Calculations on rock-salt yttrium nitride with DFT-r2SCAN (remark: without LO-TO splitting) yield a top zone-centre optical mode of 205 cm-1.
With PET-OMat-S (machine-learned potential), we obtain for TiIrO3 (R-3m) (remark: without LO-TO splitting) a top zone-centre optical mode of 754 cm-1.
With SevenNet-l3i5 (machine-learned potential), we obtain for Co7Ni2Rh (P3m1, trigonal) (remark: without LO-TO splitting) a top zone-centre optical mode of 313 cm-1.
Calculations on Ca3O6Sc2 (I4/mmm, tetragonal) with MACE-MPA-0 (machine-learned potential) (remark: without LO-TO splitting) yield a top zone-centre optical mode of 710 cm-1.